DFT results

| formula | symmetry | theory | remark | result |
|---|---|---|---|---|
| tetragonal Al$_{5}$Ni$_{2}$RhRu$_{2}$ | P4mm | PET-OMat-S (machine-learned potential) | - | Voigt–Reuss–Hill shear modulus 94.16 GPa; E$_{VRH}$ 239.8 GPa; c$_{11}$ 265.6 GPa; c$_{12}$ 132.3 GPa; c$_{13}$ 124.8 GPa; c$_{33}$ 293.1 GPa |
| monoclinic AsIn$_{6}$P$_{4}$Sb | Pm | PET-OMat-S (machine-learned potential) | - | Voigt–Reuss–Hill shear modulus 27.57 GPa; E$_{VRH}$ 70.07 GPa; highest Γ-point phonon frequency of the simulation cell 307.1 cm-1; energy relative to the composition-weighted average of In$_{3}$P$_{2}$As and In$_{3}$P$_{2}$Sb in their Pmm2 forms 1.236 meV per atom; Poisson's ratio ν$_{H}$ in the Hill approximation 0.271; hardness (Vickers, empirical estimate) 4.163 GPa |
| tetragonal ScTeY | P4/nmm | PET-OMat-S (machine-learned potential) | - | Voigt–Reuss–Hill shear modulus 32.30 GPa; E$_{VRH}$ 83.76 GPa; c$_{11}$ 90.98 GPa; c$_{12}$ 67.16 GPa; c$_{13}$ 45.78 GPa; c$_{33}$ 118.3 GPa |
| orthorhombic La$_{2}$OS$_{2}$ | Cmc2$_{1}$ | GGA-PBEsol | - | Voigt–Reuss–Hill shear modulus 36.23 GPa; E$_{VRH}$ 94.56 GPa; Poisson's ratio ν$_{H}$ in the Hill approximation 0.305; polycrystalline longitudinal sound velocity 4.914 km/s; transverse wave speed c$_{T}$ in a polycrystalline solid 2.604 km/s |
| orthorhombic AsHfRh | Pnma | GGA-PBEsol | - | Voigt–Reuss–Hill shear modulus 91.06 GPa; E$_{VRH}$ 237.4 GPa; Poisson's ratio ν$_{H}$ in the Hill approximation 0.304; polycrystalline longitudinal sound velocity 5.101 km/s; transverse wave speed c$_{T}$ in a polycrystalline solid 2.708 km/s; Debye temperature from elastic constants 358.4 K |
| La3Mn2N5 | Immm | PET-OMat-S (machine-learned potential) | not the ground state | Voigt–Reuss–Hill shear modulus 72.06 GPa; E$_{VRH}$ 183.0 GPa; Poisson's ratio ν$_{H}$ in the Hill approximation 0.270; polycrystalline longitudinal sound velocity 5.746 km/s; transverse wave speed c$_{T}$ in a polycrystalline solid 3.226 km/s; Debye temperature from elastic constants 440.2 K |
| orthorhombic Rh$_{3}$RuZr$_{4}$ | Amm2 | PET-OMAD-S (machine-learned potential) | - | Voigt–Reuss–Hill shear modulus 54.11 GPa; E$_{VRH}$ 146.6 GPa; highest Γ-point phonon frequency of the simulation cell 226.9 cm-1; Poisson's ratio ν$_{H}$ in the Hill approximation 0.355; polycrystalline longitudinal sound velocity 5.107 km/s; transverse wave speed c$_{T}$ in a polycrystalline solid 2.423 km/s |
| ZrNbSb | I4/mmm | PET-OMAD-S (machine-learned potential) | - | Voigt–Reuss–Hill shear modulus 33.84 GPa; E$_{VRH}$ 93.36 GPa; c$_{11}$ 142.1 GPa; c$_{12}$ 130.8 GPa; c$_{13}$ 99.25 GPa; c$_{33}$ 227.8 GPa |